Calculated properties

- Ti2AlC (space group P63/mmc), Sb diffusion via vacancies, on Al's site, paired with a vacancy of Al: RPBE on r2SCAN geometries (remark: the same calculation in r2SCAN missed its lab check; diffusion in real samples may be far faster) activation energy of diffusion with equilibrium vacancies (against bulk Al) 3.40 eV
- VN (space group P-6m2), Nb diffusion via vacancies, on V's site, paired with a vacancy of V, rich limits set by the pure elements or spontaneous vacancies, ignoring other compounds: RPBE on r2SCAN geometries (remark: the same calculation in r2SCAN missed its lab check; diffusion in real samples may be far faster) activation energy of diffusion with equilibrium vacancies (V-rich) 6.31 eV, activation energy of diffusion with equilibrium vacancies (N-rich) 4.36 eV
- TaN (space group P-6m2), Ge diffusion via vacancies, on N's site, paired with a vacancy of N, rich limits set by the pure elements or spontaneous vacancies, ignoring other compounds: r2SCAN meta-GGA (remark: this method missed its lab check; may not be converged with the cell's size; diffusion in real samples may be far faster) activation energy of diffusion with equilibrium vacancies (Ta-rich) 6.71 eV, activation energy of diffusion with equilibrium vacancies (N-rich) 9.36 eV
- TaSi2 (space group P6222), K migration by the vacancy mechanism, on Si's site, paired with a vacancy of Si, rich limits set by the pure elements or spontaneous vacancies, ignoring other compounds: RPBE on r2SCAN geometries (remark: the same calculation in r2SCAN missed its lab check; diffusion in real samples may be far faster) activation energy of diffusion with equilibrium vacancies (Ta-rich) 1.71 eV, activation energy of diffusion with equilibrium vacancies (Si-rich) 2.38 eV
- W2C (space group P-31m), Li migration by the vacancy mechanism, on W's site, paired with a vacancy of W, rich limits set by the pure elements or spontaneous vacancies, ignoring other compounds: PBEsol on r2SCAN geometries (remark: the same calculation in r2SCAN missed its lab check; diffusion in real samples may be far faster) activation energy of diffusion with equilibrium vacancies (W-rich) 4.87 eV, activation energy of diffusion with equilibrium vacancies (C-rich) 4.76 eV
- Ti2CN (space group I41/amd), vacancy-assisted diffusion of substitutional Re on Ti sites, an ordered alloy: r2SCAN meta-GGA (remark: this method missed its lab check; diffusion in real samples may be far faster) activation energy of diffusion with equilibrium vacancies (against bulk Ti) 9.58 eV
- ZrB2 (space group P6/mmm), Bi diffusion via vacancies, on Zr's site, paired with a vacancy of Zr, rich limits set by the pure elements or spontaneous vacancies, ignoring other compounds: optB86b-vdW on r2SCAN geometries (remark: the same calculation in r2SCAN missed its lab check; may not be converged with the cell's size; an upper bound; diffusion in real samples may be far faster) activation energy of diffusion with equilibrium vacancies (Zr-rich) 10.24 eV, activation energy of diffusion with equilibrium vacancies (B-rich) 7.08 eV
- TiC (space group Fm-3m), Cd migration by the vacancy mechanism, on Ti's site, paired with a vacancy of Ti, rich limits set by the pure elements or spontaneous vacancies, ignoring other compounds: optB86b-vdW on r2SCAN geometries (remark: the same calculation in r2SCAN missed its lab check; a lower path may be missing; diffusion in real samples may be far faster) activation energy of diffusion with equilibrium vacancies (Ti-rich) 7.18 eV, activation energy of diffusion with equilibrium vacancies (C-rich) 6.31 eV